First-principles data

| compound | case | functional | remark | result |
|---|---|---|---|---|
| bare tungsten(110) | reaction [C4H10O3P]H* + Hf(NMe2)4 → [C4H10O3P]Hf(NMe2)3* + HNMe2 (Hf(NMe2)4 = tetrakis(dimethylamido)hafnium) at a full inhibitor layer of butylphosphonic acid (bound by BuPO3H2 → PC4H10O3* + ½ H2; 5.4 per nm²), less one molecule per cell,, 1.48 nm² of surface per supercell | r2SCAN+rVV10 | not checked against measurements; a chelated product may be lower; a product has no bond to the surface, and might desorb; other bonds change too; the reference layer relaxed to a lower form | reaction energy (from the separated reactants to the separated products) -1.33 eV |
| the reaction CH2CCCHCHC* → CHCCCHCHC* + H* on Rh(211) | - | r2SCAN+rVV10//rev-vdW-DF2 | not checked against measurements; the slab's lower magnetic state isn't used | reaction energy (each species adsorbed separately) -0.08 eV |